Simulation summary

formula & functional & remark & E$_f$(Mg_Al) with respect to solid Mg and Al [eV] & segregation energy ΔE$_{seg}$ referenced to a like site 4.0 Å beneath the surface (negative values favour this site) [eV] \\
\hline
substitutional Mg on one Al site 1.1 Å below the Al-terminated Al$_3$Ta(110) surface & rev-vdW-DF2 & this method missed its lab check on pure metals & 0.86 & -0.06 \\